Simulation summary

crystal, system, method, remark, "cation interlayer distance d_1,2, counted from the surface and averaged over the two sides of the slab [Å]", "cation interlayer distance d_2,3, counted from the surface and averaged over the two sides of the slab [Å]"
isolated HfO2(110) slab of 5 cation layers cleaved from the bulk polar orthorhombic Pmn21 phase, "indexing cell: 3.4 × 5.1 × 3.8 Å, adsorbates: none", r2SCAN+rVV10, not checked against measurements, 2.804, 2.841
"substrate-free Hf0.5Zr0.5O2 film with a thickness of 4 cation layers, cut parallel to the (010) plane of the polar Pca21 crystal", "Ps along c, interleaved Hf and Zr atomic layers, double-sided H2O adsorption, 2 per side per 27 Å² cell", r2SCAN+rVV10, not checked against measurements, 2.312, 2.694